DD-PBE0 on HSE06 geometries run on wurtzite gallium mononitride in P6₃mc, (V_N + Li_Ga) complex, charge 0, spin 1/2, about Cs symmetry, nucleus: Ga with 4 N at 1.93 to 1.99 Å, 5.27 Å from the atom with the most spin, mean of 2 alike (remark: this charge is never the stable one; rough, as it's sensitive to the k-mesh; the isotropic part lacks core polarization) finished: ⁶⁹Ga isotropic hyperfine coupling = 26.7 MHz, axial hyperfine coupling constant b of ⁶⁹Ga (with A∥ = a + 2b) = 1.87 MHz